DFT results

Formula & System & Functional & Remark & Result \\
\hline
a-HfO₂ with an OH site density of 6.7 sites/nm² & HfCl4 adsorbed on a full inhibitor layer of methanethiol (bound by MeSH + OH* → CH3S* + H2O; 3.3 per nm²), less one molecule per cell,, 1.19 nm² slab cell, gas phase at 10 Pa & transition-state theory on optB88-vdW//r2SCAN+rVV10 & not checked against measurements; one patch of a glass that a learned potential made; with estimated vibrations & log₁₀ of the equilibrium fractional surface coverage of the undissociated molecule at 250 °C, reactions excluded 0.0 \\
clean (100)-oriented TiN surface & reaction [CH3O3S]* + Ru(EtCp)2 → EtCp* + [CH3O3S]Ru(EtCp)* (Ru(EtCp)2 = bis(ethylcyclopentadienyl)ruthenium) at a full inhibitor layer of methanesulfonic acid (bound by MeSO3H → CH3SO3* + ½ H2; 5.6 per nm²), less one molecule per cell,, 1.78 nm² of surface per supercell & r2SCAN+rVV10 & not checked against measurements; a lower path may exist; from a constrained structure, not a true saddle & ETS − E(separated reactants) 6.41 eV; activation energy from the adsorbed state 7.29 eV \\
a-SiO₂ with an OH site density of 4.1 sites/nm² & reaction Ru(tmm)(CO)3 → Ru(tmm)(CO)2* + CO (Ru(tmm)(CO)3 = tricarbonyl(trimethylenemethane)ruthenium) at a full inhibitor layer of phenol (bound by phenol + OH* → C6H5O* + H2O; 4.1 per nm²), less one molecule per cell,, 1.45 nm² of surface per supercell & HSE06-D3(BJ)//r2SCAN+rVV10 & not checked against measurements; a product has no bond to the surface, and might desorb; one patch of a glass that a learned potential made; the slab has a lower form & energy change of reaction from isolated reactants to adsorbed products 1.66 eV; reaction energy from the separated reactants to the separated products 1.97 eV \\
amorphous Si3N4 with 4.3 NH2 and 4.3 NH per nm² & reaction [C8H18O3P]* + Mo(CO)6 → [C8H18O3P]Mo(CO)5* + CO at a full inhibitor layer of octylphosphonic acid (bound by OctPO3H2 + NH2* → PC8H18O3* + NH3; 4.3 per nm²), less one molecule per cell,, 1.16 nm² cell, gas at 10 Pa & transition-state theory on optB88-vdW//r2SCAN+rVV10 & not checked against measurements; its edge-sharing tetrahedra may be unusually reactive; one patch of a glass that a learned potential made; the reference layer relaxed to a lower form; the slab has a lower form; with estimated vibrations & log10 of the net turnover frequency in s⁻¹ at 150 °C, neglecting competing reactions -16.2; log10 of the net turnover frequency in s⁻¹ at 250 °C, neglecting competing reactions -13.1; log10 of the net turnover frequency in s⁻¹ at 350 °C, neglecting competing reactions -11.1 \\
bare W(110) slab & H2 adsorbed on a full inhibitor layer of ethanethiol (bound by EtSH → C2H5S* + ½ H2; 6.1 per nm²), 1.48 nm² of surface per supercell & optB88-vdW//r2SCAN+rVV10 & r2SCAN+rVV10 missed its lab check on layers' densities and losses & molecular ΔE_ads (negative for binding) -0.06 eV \\
bare a-Al₂O₃ & reaction Ru(tmm)(CO)3 → Ru(tmm)(CO)2* + CO (Ru(tmm)(CO)3 = tricarbonyl(trimethylenemethane)ruthenium) at a full inhibitor layer of aniline (bound by aniline → C6H6N* + H*; 2.7 per nm²), less one molecule per cell,, 1.11 nm² slab cell, gas phase at 10 Pa & transition-state theory on optB88-vdW//r2SCAN+rVV10 & not checked against measurements; an unconfirmed saddle; one patch of a glass that a learned potential made; with estimated vibrations & Arrhenius activation energy of the reaction from the adsorbed state at 250 °C 1.98 eV; log10 of the surface reaction rate constant relative to the adsorbed state, k in s⁻¹, T = 250 °C -4.9; decadic logarithm of the reverse reaction rate constant, k in s⁻¹, at 250 °C 12.3; base-10 logarithm of the reactive sticking coefficient, 250 °C -12.1 \\
bare Cu(100) slab & reaction HfCp(NMe2)3 → Hf(C5H5)(NMe2)2* + NMe2* (HfCp(NMe2)3 = (cyclopentadienyl)tris(dimethylamido)hafnium), 1.01 nm² slab cell, gas phase at 10 Pa & transition-state theory on r2SCAN+rVV10 & this method missed its lab check on sticking probabilities; crowded by its periodic images; the adsorbed molecule has a nearly broken bond & Arrhenius activation energy of the reaction from the adsorbed state at 250 °C 0.77 eV; lg(A/s⁻¹) for the forward reaction of the adsorbed reactant, T = 250 °C 9.7; log10 of the surface reaction rate constant relative to the adsorbed state, k in s⁻¹, T = 250 °C 2.4; log10 of the forward turnover frequency in s⁻¹ at 250 °C, neglecting the reverse reaction 2.4 \\
bare Ru(0001) slab & tricarbonyl(trimethylenemethane)ruthenium adsorbed on a full inhibitor layer of pinacolborane (bound by HBpin → BC6H12O2* + ½ H2; 2.5 per nm²), less one molecule per cell,, 1.57 nm² slab cell, gas phase at 10 Pa & transition-state theory on optB88-vdW//r2SCAN+rVV10 & not checked against measurements; with estimated vibrations & log₁₀ of the equilibrium fractional surface coverage of the undissociated molecule at 250 °C, reactions excluded 0.0 \\